crystal, symmetry, functional, B_0 [GPa]
Re2Nb3TiB4, Pmm2, r²SCAN, 281
MoBiCaNaO6, Pna21, r²SCAN, 43
FeBaKS4, Pnma, r²SCAN+rVV10, 33
Ta2Sm2O7Cl2, C2/m, r²SCAN, 142
BeCo2Ti, Fm-3m, r²SCAN, 209
W3B, Cmcm, r²SCAN, 333
Ag2Ru2O7, Fd-3m, r²SCAN, 175
Nb2CSe2, P3m1, r²SCAN+rVV10, 73
Bi18GdSb5Se36, Pm, r²SCAN+rVV10, 35
FeCo2Ni2, P4/mmm, r²SCAN, 208
VBaO3, P1, r²SCAN+U, 121
Ni4W2Ta3, P4/mmm, r²SCAN, 250
Hf2SrN3, P-3m1, GGA-PBEsol, 197
Al7Ni4Se2, R-3m, r²SCAN, 105
Nb6Zr20CaN27, R-3m, r²SCAN, 261
Ca4Sc7HfZr4AsS23, P1, r²SCAN+rVV10, 50
Hf3MgC2, P63/mmc, r²SCAN, 127
CaY2Sb2Te, Immm, r²SCAN, 53
GaAlN2, Pmc21, r²SCAN, 204
Zr4CsSi4Te4, Cmmm, r²SCAN, 41
Nb2BaO6, P-3, r²SCAN, 90
Pb2K2Si2O7, P-3m1, r²SCAN, 48
Ta2LaNaO7, P4122, r²SCAN, 161
Mo3V2Li2S10, Cmcm, r²SCAN, 58
LiSr2AlAs2Se, P2/m, r²SCAN, 49
Ti2Rb2O5, Cmce, r²SCAN, 41
ZnSbO3F, P-1, r²SCAN+rVV10, 167
CaSO3, P-3, r²SCAN, 60
TaN2H, R3m, r²SCAN+rVV10, 98
Re3B4, P-3m1, r²SCAN, 360
Pd6Ge2S, P-62m, r²SCAN+rVV10, 162
Rh2TiAl, I4/mmm, r²SCAN, 215